Computed values

Within optB86b-vdW, Rb2InBrCl2 (P4/nmm) is found to have a formation energy of -1.6 eV/atom.
Within r²SCAN, Al1 N2 P1 (P-1) is found to have a formation energy of -0.8 eV/atom.